HSE12s gives Pd2Ga3 in P-3m1 a volume of 16.2 Å³/atom.
LDA+U+SOC predicts that YHCl₂ in P6₃/mmc (on the lattice of LaHCl2) has a computed smallest direct gap of 3.371 eV.
BEEF-vdW gives NdInOSe₂ in P4/nmm a volume of 23.1 Å³/atom.
r²SCAN predicts that CdSbS₂Br in C2/m has a formation energy of -0.69 eV/atom.
PBEsol predicts that La2BCl in R-3m has a lowest optical phonon at the zone centre (negative if imaginary) of 79.16 cm⁻¹.
r2SCAN+SOC gives Ba₃MgAg₂ in P4/mmm a volume of 36.5 Å³/atom.
r²SCAN gives VRhSb in F4̄3m (at 2.5 GPa) a volume of 18.1 Å³/atom.
PET-OMat-S (machine-learned potential) predicts that ordered Ga₀.₇₅Al₀.₂₅P₀.₂₅As₀.₇₅ in Pmm2 (+0.75% uniaxial strain along [010]) has an energy relative to the unstrained cell of 0.438 meV/atom and a uniaxial stress, positive in tension of 0.791 GPa.
r2SCAN+D3(BJ) gives ordered Hf₀.₇₅Zr₀.₂₅S₂ in P3̄m1 a volume of 22.4 Å³/atom.
PBEsol gives CdMg3S3Se in R3m a lowest optical phonon at the zone centre (negative if imaginary) of 37.34 cm⁻¹, a mean electronic relative permittivity of 4.766, a long-wavelength refractive index (mean over directions) of 2.183 and a birefringence (extraordinary less ordinary index) of -0.019.
HSE06 predicts that NaS in R3m (on the lattice of NaSe) has a mean distance to the nearest neighbour of 2.546 Å and a mean distance from the S site to its first shell of neighbours of 2.142 Å.
PBEsol gives InGa2Al3P6 in P-4m2 a long-wavelength refractive index (mean over directions) of 3.085.